Simulation summary

- Mn5Si3O12 garnet: rVV10 spin contribution to the Mn magnetic moment 4.29 Bohr magnetons